Calculated properties

orthorhombic MgZnSe2 (Cmmm) | WC | hole mass (harmonic mean over directions): 0.583 m_e
RbMgAs (P4/nmm) | r²SCAN | hole mass (harmonic mean over directions): 0.656 m_e
monoclinic Tl5Cl3Br2 (C2/m) | LDA | hole mass (harmonic mean over directions): 0.551 m_e
monoclinic Be2Zn2TeS3 (Cm) | mTASK (remark: doubtful) | hole mass (harmonic mean over directions): 0.377 m_e
monoclinic HfSn4SSe9 (Cm) | rev-vdW-DF2 (remark: doubtful: the gap is so narrow that the bands may be inverted) | hole mass (harmonic mean over directions): 0.338 m_e
Zn2AlInN2O2 (Pc) | r²SCAN | hole mass (harmonic mean over directions): 0.622 m_e | median energy of the optical transitions: 7.522 eV | energy of mixing from ZnAlNO and ZnInNO in the Pca21 structure: 32.34 meV/atom
rhombohedral CsRbSrSe2O8 (R3m) | PBEsol (remark: doubtful) | hole mass (harmonic mean over directions): 5.900 m_e
orthorhombic Cd4HgS5 (Imm2) | PBEsol | hole mass (harmonic mean over directions): 0.232 m_e